## rock-salt LaAs
PBE+D3 results
Hill shear modulus: 42.26 GPa
Young's modulus E in the Hill approximation: 104.9 GPa
single-crystal elastic constant C11: 163.7 GPa
single-crystal elastic constant C12: 19.40 GPa
single-crystal elastic constant C44: 29.09 GPa

## O6 Sn2 Ti1 Zr1 (space group P4/mmm), at 12 GPa
DFT-HSE06 results
calculated band gap: 2.1 eV

## C5 Nb1 Ta2 W2 (space group C2/m)
revTPSS results
DOS within ~0.2 eV of E_F: 0.406 states/eV per atom

## 3R-MoSSe (space group R3m), +2% biaxial strain in the (0001) plane
SevenNet-0+D3(BJ) (machine-learned potential) results
E_strained − E_unstrained: 9.804 meV/atom
average in-plane normal stress (+ tensile, − compressive): 4.218 GPa

## Pd1 S1 Se1 (space group Pca2₁)
DFT-PBE results
remark: doubtful: it includes the strain energy of another functional's geometry
formation enthalpy: -0.3 eV/atom

## Hf1 O8 Si2 Sn1 (space group Pmmm)
DFT-PBE results
remark: doubtful: it includes the strain energy of another functional's geometry
energy difference ΔE with respect to the Immm ordered configuration: -7.280 meV/atom

## As2 Cd1 (space group I4₁22)
DFT-r2SCAN results
atomic volume: 25 Å³/atom

## Pt1 S4 Ta1 (space group P2/m), at 1 GPa
r²SCAN+D3(BJ) results
DOS within ~0.2 eV of E_F: 0.533 states/eV per atom

## Hg4 S1 Se1 Te2 (space group P3m1), +2.4% [0001] uniaxial strain
DFT-PBE results
E_strained − E_unstrained: 2.979 meV/atom
longitudinal stress in uniaxial tension (+) or compression (−): 1.238 GPa

## cubic Li₃Bi
DFT-PBEsol results
calculated smallest direct gap: 1.115 eV

## Au2 Ge2 Te5 (space group P3̄m1)
optB88-vdW results
remark: doubtful: it includes the strain energy of another functional's geometry
formation enthalpy: 0.0 eV/atom

## Hf2 Mg1 O6 Zn1 (space group R3)
DFT-r2SCAN results
remark: doubtful
CBM effective mass: 0.45 m0

## Cd3 Se1 Te2 (space group P3̄m1)
DFT-r2SCAN results
DOS within ~0.2 eV of E_F: 0.281 states/eV per atom

## I1 Lu1 P1 Tl1 (space group R3m), -3.6% (0001) biaxial strain
PBE+D3(BJ) results
strain along the (0001) plane normal: 2.546 %

## O9 Sr3 Ti2 Zr1 (space group Cmmm), -1.5% (001) biaxial strain
rigid-ion Morse (force field) results
E_strained − E_unstrained: 6.522 meV/atom
average in-plane normal stress (+ tensile, − compressive): -5.597 GPa

## Al1 In1 N2 (space group P3m1)
PBE0 results
calculated smallest direct gap: 2.549 eV
experiment: Al0.5In0.5N (alloy, wurtzite, P63mc): optical gap 2.56 eV (film, sputtered on sapphire, degenerate n-type 10^20-10^21 cm-3, Burstein-Moss shifted)

## Mg1 O2 Zn1 (space group P3m1), -3% [0001] uniaxial strain
DFT-PBEsol results
lowest optical phonon frequency at Γ (imaginary shown as negative): 136.1 1/cm
ε_∞ (isotropic average): 3.816

## O2 Pb1 Se1 Zr1 (space group P4/mmm)
DFT-PBEsol results
cell length a: 4.137 angstrom
lattice parameter c: 5.424 angstrom
density: 7.323 g/cm3
average nearest-neighbor distance: 2.369 angstrom

## Bi1 Pb1 (space group P6̄m2)
DFT-PBE results
calculated band gap: 0.0 eV

## Cd6S3Se2Te (space group Cm)
Stillinger-Weber (force field) results
lowest optical phonon frequency at Γ (imaginary shown as negative): 64.41 1/cm

## Cr1 Fe1 Ni1 Zn1 (space group P4mm)
DFT-PBEsol results
atomic volume: 12 Å³/atom

## Ge3 Ni3 Pd1 Si1 (space group Pm)
DFT-r2SCAN results
DOS within ~0.2 eV of E_F: 0.289 states/eV per atom

## B4 Fe3 Os1 (space group Pm), +1% (001) biaxial strain
PET-OMat-S (machine-learned potential) results
atomic volume: 9 Å³/atom

## Al2 Ni1 (space group I4/mmm)
DFT-PBEsol results
density: 4.732 g/cm3
average nearest-neighbor distance: 2.529 angstrom
cell length a: 3.147 angstrom
lattice parameter c: 7.982 angstrom
avg. NN distance at the Al site (12 neighbors): 2.704 angstrom